Within r2SCAN, tetragonal Ti4PdBi2 (No. 140) is found to have a slope of ln(magnetic moment) vs. ln(volume) of 1.21 and a modulus of hydrostatic compression of 82.8 GPa.
Within r2SCAN, rhombohedral LuCo3 (No. 166) is found to have a slope of ln(magnetic moment) vs. ln(volume) of 0.83 and a modulus of hydrostatic compression of 135 GPa.
orthorhombic LaFeNi (No. 74) was studied in r2SCAN, where its slope of ln(magnetic moment) vs. ln(volume) equals 0.85 and its modulus of hydrostatic compression equals 85.5 GPa.
cubic NbFe2 (No. 227) was studied in r2SCAN, where its slope of ln(magnetic moment) vs. ln(volume) equals 1.15 and its modulus of hydrostatic compression equals 182 GPa.
Sr3Zn (Cmcm) was studied in r2SCAN, where its slope of ln(magnetic moment) vs. ln(volume) equals -0.25.
tetragonal La5Zn4Sn (No. 123) was studied in r2SCAN, where its slope of ln(magnetic moment) vs. ln(volume) equals 4.32 and its modulus of hydrostatic compression equals 49.7 GPa.
Within r2SCAN, monoclinic Y3RuSn3 (No. 12) is found to have a slope of ln(magnetic moment) vs. ln(volume) of 3.50 and a modulus of hydrostatic compression of 81.0 GPa.
Within r2SCAN, MnFeP2 (Pmc21) is found to have a slope of ln(magnetic moment) vs. ln(volume) of 2.28 and a modulus of hydrostatic compression of 145 GPa.